Calculations on splitting of CHCO* into co-products CH* and CO* on the (100) face of iridium with rev-vdW-DF2 (remark: this method missed its lab check) yield a forward barrier Ea,fwd, referenced to the adsorbed reactant of 0.50 eV.
Calculations on the reaction COOH* → COH* + O* on Rh(100) with rev-vdW-DF2 (remark: this method missed its lab check) yield a forward barrier Ea,fwd, referenced to the adsorbed reactant of 1.04 eV.
With rev-vdW-DF2, we obtain for splitting of Ru(CO)5* into co-products Ru(CO)4* and CO* on the (0001) face of ruthenium (remark: this method missed its lab check; a ligand is bound by another atom than usual; it probably has a faster way to split) a forward barrier Ea,fwd, referenced to the adsorbed reactant of 0.04 eV.
With RPBE//rev-vdW-DF2, we obtain for bond cleavage in N2H4* to yield NH2NH* and H* on Mo(110) with an acetylacetonate adlayer of 2.3 ligands nm⁻² (1.75 nm² cell, acac: acetylacetonate) (remark: the layer has a lower arrangement that the search missed) a forward barrier Ea,fwd, referenced to the adsorbed reactant of 0.98 eV and an Ea,rev (from separately adsorbed products) of 1.64 eV.